According to MACE-MPA-0 (machine-learned potential), the (110) surface of L10 FeNi [P4/mmm] (d_slab = 7.0 Å) has a surface energy of 2.57 J/m². According to SevenNet-l3i5 (machine-learned potential), the (010) surface of Co1 Ir1 Si2 [Pmc2_1] (d_slab = 6.2 Å) has a surface energy of 2.27 J/m². Experiment gives the (110) surface of ZnTe (F-43m) a surface energy of 0.56 J/m² ((110) face, fracture energy, fracture experiments). At the PW91 level, the (110) surface of zinc telluride [F-43m] (d_slab = 15.0 Å) (remark: doubtful: it includes the strain energy of another functional's geometry) shows a surface energy of 0.25 J/m². According to LDA, the (010) surface of Co1 Ni1 Si2 [Pmn2_1] (d_slab = 10.3 Å) has a surface energy of 3.08 J/m². According to SevenNet-0 (machine-learned potential), the (010) surface of strontianite (strontium carbonate) [Pnma] (d_slab = 10.3 Å) has a surface energy of 0.80 J/m². According to r2SCAN+SOC, the (010) surface of ScZrGa2Ge2 [Amm2] (5.8 Å film) (remark: doubtful: it includes the strain energy of another functional's geometry) has a surface energy of 1.25 J/m². According to MACE-MPA-0+D3(BJ) (machine-learned potential), the (10-10) surface of Cd1 Se3 Zn2 [P6_3mc] (d_slab = 3.5 Å) has a surface energy of 0.38 J/m². Experimentally, Fe (bcc, Im-3m) has a mean surface energy of 2.1 J/m². According to PBEsol, the (001) surface of elemental iron [Fm-3m] (d_slab = 7.3 Å) (remark: doubtful) has a surface energy of 3.19 J/m².